Q: What does optPBE-vdW give for tetragonal CaMg₄Ag₂ in P4₂/mnm?
A: The N(E) within ~0.4 eV of E_F is 0.420 states/eV per atom.

Q: What does TM give for Hf substituting for Pd in PdAl in P213 (1 in 16)?
A: The N(E) within ~0.4 eV of E_F is 0.261 states/eV per atom.

Q: What does r²SCAN give for a Ti-for-Cu substitution (Ti(Cu)) in tetragonal CuO in P4₂/mmc (1 in every 16 substituted)?
A: The substitutional energy is -5.54 eV.

Q: What does r²SCAN give for monoclinic CoPdNi₄B₂ in Pm?
A: The total magnetic moment per atom is 0.29 μB per atom.